{"formula": "SrMg3Si2", "sg": "Pn-3m, No. 224", "xc": "PET-OMat-S (machine-learned potential)", "volume [Å³ per atom]": 25.9}
{"formula": "Sn4Pb", "sg": "I4/m, No. 87", "xc": "SOGGA", "volume [Å³ per atom]": 26.7}